{"compound": "monoclinic Al4Y2Ba6O15", "space_group": "P2/c", "system": "(013) facet", "method": "r2SCAN", "γ_surf [J m⁻²]": 1.10}
{"compound": "C14 Laves phase Au2K", "system": "(10-13) facet", "method": "r2SCAN", "γ_surf [J m⁻²]": 0.46}
{"compound": "orthorhombic ErSiH", "space_group": "Cmcm", "system": "(001) facet", "method": "r2SCAN", "γ_surf [J m⁻²]": 1.17}
{"compound": "triclinic Pt17WLa27", "space_group": "P1", "system": "(101) facet", "method": "r2SCAN", "γ_surf [J m⁻²]": 0.80}
{"compound": "rhombohedral Co3Ta", "space_group": "R-3m", "system": "(01-12) facet", "method": "r2SCAN", "γ_surf [J m⁻²]": 2.66}
{"compound": "MgBe2Te3", "space_group": "Cc", "system": "(101) surface", "method": "r²SCAN+rVV10", "γ_surf [J m⁻²]": 0.48}
{"compound": "orthorhombic CuNd2Ge3", "space_group": "Fmmm", "system": "(111) facet", "method": "r2SCAN", "γ_surf [J m⁻²]": 0.93}
{"compound": "CuIn3Se5", "space_group": "P1", "system": "(110) surface", "method": "r²SCAN+rVV10", "γ_surf [J m⁻²]": 0.57}
{"compound": "Sr16SbSi7O32", "space_group": "P1", "system": "(101) surface", "method": "r2SCAN", "γ_surf [J m⁻²]": 0.90}
{"compound": "tetragonal Nb3As", "space_group": "P4_2/n", "system": "(210) facet", "method": "r2SCAN", "remark": "perhaps lowered by a distortion", "γ_surf [J m⁻²]": 2.05}
{"compound": "tetragonal Zn2CdCa2Se5", "space_group": "I-4m2", "system": "(101) facet", "method": "r²SCAN+rVV10", "γ_surf [J m⁻²]": 0.57}
{"compound": "CuBC4N4", "space_group": "P-43m", "system": "(221) surface", "method": "r²SCAN+rVV10", "remark": "perhaps lowered by a distortion", "γ_surf [J m⁻²]": 0.44}